compound, symmetry, functional, result
Sn2SiGe3, "P3m1, trigonal", HSE03, calculated band gap 0.00 eV
NbW3Ru2C3, P3m1, revTPSS, density of states within about 0.2 eV of the Fermi level 0.635 states/eV per atom